Computed values

compound & space group & case & functional & remark & result \\
\hline
RbK2SnSb3 & Cm & - & SevenNet-l3i5 (machine-learned potential) & - & mean atomic volume 40.9 Å^3/atom \\
MgPdZnZr & F4̄3m & (110) facet, 13.7 Å thin film & r²SCAN+SOC & - & electronic DOS in a window of about ±0.2 eV centered on the Fermi energy 0.551 states/eV per atom \\
Mn₅Ni & P6̄2m & - & PBEsol & - & incompressibility 303 GPa \\
Al₄Ni₃Ru₂Ti & - & (110)-oriented film, ≈8 Å thick, Al → Si substitution at the outermost Al sites & PBEsol & - & mean nearest-neighbour distance 2.433 Å; separation of the outermost nuclei along the surface normal 6.647 Å; minimum distance d_min from a substitution site to any atom in the rest of the slab 2.332 Å \\
Ca₂Ge₄IrRh & Amm2 & substitutional Bi impurity at the Ge site (BiGe) (next to 1 Ge, 2 Ir and 1 Rh), site fraction 1/16 & HSE06 & - & electronic DOS in a window of about ±0.4 eV centered on the Fermi energy 0.342 states/eV per atom \\
AlCrN₂Ti₄ & P6̄m2 & neutral vacancy on the Al sublattice (VAl), 32-atom host supercell, chemical potentials taken from the elemental phases & PBEsol & - & defect formation enthalpy ΔHf 3.46 eV \\
Au₆HfPd₂ & C2/m & (100) facet, 11.7 Å thin film & r²SCAN+SOC & - & electronic DOS in a window of about ±0.2 eV centered on the Fermi energy 0.432 states/eV per atom \\
N₂RbV & Fd3̄m & neutral vacancy on the N sublattice (v_{N}), 32-atom supercell & PBE0 & - & theoretical ε(lowest unoccupied) − ε(highest occupied) 0.000 eV \\
Ag₂CaSi₂ & I4/mmm & neutral Ag on the Ca site (AgCa), 25-atom host supercell, chemical potentials taken from the elemental phases & PBEsol & - & defect formation enthalpy ΔHf 3.44 eV \\
MgHgZnCdS4 & Pm & - & HSE06 & - & mean atomic volume 23.4 Å^3/atom \\
Ag₄Sn & I4/m & - & vdW-DF3-opt2 & doubtful: it includes the strain energy of another functional's geometry & formation energy from the elements -0.01 eV/atom \\
AlB3P2As2 & P3m1 & (11-20) surface, 8.4 Å film & HSE06 & - & electron affinity (EA) 4.26 eV \\